At the rev-vdW-DF2 level, the band of the antisymmetric Mo-Cl stretch of Cl bonded to Mo (the lower in wavenumber of 2 such; one mode per cell) at the reacting site after the step O-MoCl4* + SiH4 → O-MoHCl3* + SiH3Cl (earlier: MoCl5 binds at O-H and loses Cl as HCl) on α-cristobalite SiO2(101) with 4.9 single silanols per nm² (1.6 nm² cell) (remark: such values missed their lab check in r2SCAN+rVV10; the product may have lower forms; less sure, as it couples to atoms that were held) shows a harmonic wavenumber of 325 cm-1.